First-principles data

CaLiScIn (space group F-43m), on the lattice of CaMgScIn by DFT-HSE06 (remark: without LO-TO splitting) -> highest zone-center phonon 270 cm-1
MnAlSi (space group I4/mmm, no. 139) by DFT-PBEsol -> volume 13.3 Å³/atom
GdAuZn<sub>2</sub>Ga (space group I-4m2, no. 119) by PBEsol+SOC -> density of states within about 0.2 eV of the Fermi level 0.620 states/eV per atom, largest spin moment on one atom 6.771 μB, largest orbital moment on one atom, in size 0.082 μB
NaCl-type BaTe, +3% biaxial strain parallel to (110), zero out-of-plane strain by PET-OMat-S (machine-learned potential) -> lowest optical phonon at the zone centre (negative if imaginary) 67.48 cm⁻¹
Au2Cd3 (space group R-3m) by r2SCAN+rVV10 -> density of states within about 0.2 eV of the Fermi level 0.286 states/eV per atom
Sn<sub>3</sub>P<sub>4</sub> (space group P-43m, no. 215) by HSEsol -> calculated smallest direct gap 1.488 eV
LiBeP (space group P-6m2) by DFT-r2SCAN -> density of states within about 0.2 eV of the Fermi level 0.051 states/eV per atom
Ga<sub>2</sub>AlP<sub>2</sub>As (space group Imm2, no. 44) by DFT-PBEsol -> bulk modulus 80 GPa
Zr<sub>2</sub>RhP (space group Amm2, no. 38) by DFT-r2SCAN -> formation energy -1.15 eV/atom
VNbW<sub>2</sub>C<sub>2</sub> (space group Pm, no. 6) by DFT-r2SCAN -> density 11.91 g/cm³, mean distance to the nearest neighbour 2.087 Å, lattice constant a 4.675 Å, lattice constant b 3.040 Å, lattice constant c 5.254 Å, β of the conventional cell 90.38 °
CaYB<sub>4</sub> (space group P6/mmm, no. 191) by HSEsol+SOC -> calculated band gap 0.00 eV
RbSnInBr<sub>2</sub>Cl<sub>4</sub> (space group C2, no. 5) by PET-MAD-S 1.6 (machine-learned potential) (remark: doubtful: it relaxed to a cell whose proportions differ from the given one's by over 8%) -> formation energy -1.45 eV/atom